1. Zr-Pt-In compound Zr₂Pt₃In₂ (space group R-3m): r2SCAN meta-GGA formation energy from the elements -0.84 eV per atom
2. Ta3NbHf2C6 (space group P3m1): DFT-LDA formation energy from the elements -0.80 eV per atom
3. rubidium copper carbide RbCuC₂ (space group P4₂/mmc): PET-OMat-S (machine-learned potential) formation energy from the elements 0.21 eV per atom
4. potassium sodium gold antimonide KNa₂Au₃Sb₂ (space group R-3m): PET-OMAD-S (machine-learned potential) formation energy from the elements -0.39 eV per atom
5. Cs₂KNaOI₂ (space group Immm): DFT-LDA (remark: doubtful: it includes the strain energy of another functional's geometry) formation energy from the elements -1.58 eV per atom
6. Ru-Ti-Al compound Ru₂TiAl₃ (space group Amm2): r2SCAN meta-GGA formation energy from the elements -0.67 eV per atom
7. Ba2AlBiO6 (space group Fm-3m): MACE-MPA-0+D3(BJ) (machine-learned potential) formation energy from the elements -2.45 eV per atom
8. fcc YH₂: optB88-vdW formation energy from the elements -0.78 eV per atom [lab value: formation enthalpy = -225 kJ/mol, or -0.777 eV/atom]
9. ordered Sr₀.₅Ca₀.₅BiBS₄ (space group Cm): PET-OMAD-S (machine-learned potential) (remark: doubtful: it relaxed to a cell whose proportions differ from the given one's by over 8%) formation energy from the elements -0.90 eV per atom
10. indium tantalum oxide InTaO₄ (space group F-43m): MACE-MPA-0+D3(BJ) (machine-learned potential) formation energy from the elements -2.22 eV per atom
11. HfInSeS (space group R3m): DFT (PBEsol) formation energy from the elements -1.05 eV per atom
12. CdZn3Se4 (space group R3m): PET-OMat-S (machine-learned potential) formation energy from the elements -0.67 eV per atom